First-principles data

Within RPBE//rev-vdW-DF2, the reaction cyclo[CH2CH2CH2CH2CH2CH2CH2CH2]* → cyclo[CH2CH2CH2CH2CH2CH2CH2CH]* + H* on Pt(111) is found to have an energy of the activated complex relative to the reactant in the gas phase of 1.41 eV. Within r2SCAN with HSE06 band edges, vanadium (V, which isn't a vacancy) on Al's site in GaAl7N8 (Cm) (an ordered alloy, on the 4b site with 4 N neighbours at a mean 1.89 Å, in the growth that favours it most, with chemical potentials relative to the elements of -1.41 eV for V and -1.96 eV for Al) (remark: not checked against measurements) is found to have a charge-state +2 formation energy (EF at the VB maximum) of -2.74 eV, a charge-state +1 formation energy (EF at the VB maximum) of -1.04 eV, a charge-state 0 formation energy (EF at the VB maximum) of 1.52 eV, a charge-state -1 formation energy (EF at the VB maximum) of 6.30 eV, a charge-state -2 formation energy (EF at the VB maximum) of 11.98 eV and a formation energy with the Fermi level at midgap of 1.52 eV.